Simulation summary

compound & case & functional & spin population summed over all F atoms [electrons] & spin population summed over all Hf atoms [electrons] & spin population summed over all O atoms [electrons] & spin population summed over all Si atoms [electrons] \\
\hline
m-HfO₂ & (F_O–Si_Hf) defect complex, S = 1/2 center of charge 0 and roughly C1 symmetry, on the O site coordinated by 3 Hf at 2.08 Å on average & DD-PBE0 on HSE06 geometries & 0.05 & 0.04 & 0.32 & 0.59 \\